Computed values

Compound, Symmetry, Method, Result
tetragonal BiTl3Cl6, P42/m, r2SCAN+rVV10, density 5.92 g/cm3; energy relative to competing phases 11 meV atom⁻¹; atomisation energy per atom 3.00 eV atom⁻¹
monoclinic ZrSrSiO5, C2/c, r2SCAN+rVV10, shear modulus of elasticity 49 GPa; tensile modulus 130 GPa
tetragonal CoSrLi2O4, I-42m, r2SCAN, shear modulus of elasticity 43 GPa; tensile modulus 112 GPa
Ag3PSe4, Pmn21, r2SCANh, computed smallest valence-to-conduction band separation at the same k-point 1.54 eV; computed SOC-corrected band gap 1.45 eV; density 5.69 g/cm3; energy relative to competing phases -8 meV atom⁻¹
Nb5Si3, P63/mcm, r2SCAN, A({0001})/A_total from the Wulff construction 0.7 %
trigonal Cu2Rh3Sb, P-3m1, r2SCAN+rVV10, volume per atom 13.8 Å^3/atom
orthorhombic Lu2BaO4, Pnma, r2SCAN+rVV10, magnetic moment 0.00 Bohr magnetons per atom
rhombohedral CdPbTe2, R-3m, r2SCAN+rVV10, ΔE_f -0.44 eV atom⁻¹